Simulation summary

[PBE+D3(BJ)] Pt3SSe5 [Cm], sheet, 1 layer: average nearest-neighbour interatomic distance = 2.475 Å, out-of-plane distance between the outermost atoms = 2.762 Å, unit cell dimension a = 3.675 Å, b-axis length = 19.10 Å
[LDA] HgGaAlO4 [R3m], (11-20) surface, 7.8 Å film: EA = 5.59 eV
[LDA] bcc tantalum (110) surface, 7.0 Å thin film (remark: doubtful: it includes the strain energy of another functional's geometry): surface formation energy = 2.71 J/m² [expt.: Ta (bcc, Im-3m): mean surface energy = 2.8 J/m²]
[HSE06@PBE] Sn3S4Se2, 2D sheet: calculated largest Eg near the Fermi energy = 1.863 eV, calculated energy gap between occupied and unoccupied states = 1.863 eV
[GGA-PBE] Sn2GeSeTe2 [Cm], I-on-Te substitution (site 2 of 4), 25% I substitution: unit cell dimension a = 24.05 Å, b-axis length = 4.272 Å, c-axis lattice parameter = 7.375 Å, mean dopant–neighbour distance over the 3 closest atoms = 3.236 Å, change in cell volume per atom = 1.130 %
[vdW-DF] In3AlGa2S3Se3, As-on-Se substitution in a sheet, 1-in-9 replacement: calculated largest Eg near the Fermi energy = 1.242 eV, calculated energy gap between occupied and unoccupied states = 0.000 eV
[PBE+rVV10L] C (carbon) [Fmmm]: calculated energy gap between occupied and unoccupied states = 0.000 eV
[GGA-PBEsol] ScGaO3 (001) surface [Pnma], 5.0 Å thin film: ionisation energy = 6.60 eV
[GGA-PBEsol] TlInS2-III [P63/mmc], (11-20) surface, 3.8 Å film: ionisation energy = 5.71 eV
[MEAM (force field)] CoNi4Al5 (110) surface [P4/mmm], 6.0 Å thin film: surface formation energy = 1.52 J/m²
[LDA] Cd2HgSeTe2 [Imm2], (010) surface, 9.2 Å film: calculated Eg (direct) = 1.026 eV
[GGA-PBE] CuSi2P3 (11-20) surface [P3m1], 3.7 Å thin film: average nearest-neighbour interatomic distance = 2.192 Å, distance between the top and bottom atomic planes of the slab = 3.030 Å, smallest interatomic separation = 2.151 Å
[LDA] ordered Ga0.5Al0.5As0.5Sb0.5 [R3m]: single-crystal elastic constant C33 = 129.1 GPa, single-crystal elastic constant C44 = 33.18 GPa
[GGA-PBEsol] BaSeS3 [P21/m], (100) surface, 16.3 Å film: surface formation energy = 0.32 J/m²
[HSE06@PBE] BiSbTe3 [P21/m], 2D sheet, 1-layer: calculated E_gap = 1.28 eV
[GGA-PBEsol] Ga2O3, (100) film, about 12 Å thick: calculated Eg (direct) = 2.207 eV
[r²SCAN] Zr2InC MAX phase, neutral interstitial Zr, supercell of 32 atoms: N(E) within ~0.4 eV of EF = 0.403 states/eV per atom
[r²SCAN] zincblende aluminum phosphide [F-43m]: bulk modulus B0 = 91 GPa [expt.: bulk modulus = 95 GPa]
[GGA-PBEsol] WCr2P3 (11-20) surface [P-6m2], 4.7 Å thin film (remark: doubtful): calculated E_gap = 0.00 eV
[WC] TaNbO5 [P-1] (remark: doubtful: it includes the strain energy of another functional's geometry): mixing energy relative to Nb2O5 and Ta2O5 in the C2/c structure = 1.128 meV atom⁻¹
[WC] dhcp Co [P63/mmc], (0001) surface, 9.9 Å film: total magnetic moment per atom = 1.61 μB per atom
[rVV10] WMoTe4 [P21/m], Bi substituting for W, 1 in 4: N(E) within ~0.4 eV of EF = 0.450 states/eV per atom
[MACE-MPA-0 (machine-learned potential)] Sn2SiGeO8 [Pm]: bulk modulus B0 = 202 GPa
[HSE06] GeS2 [P3221], (0001) surface, 9.2 Å film: calculated Eg (direct) = 2.417 eV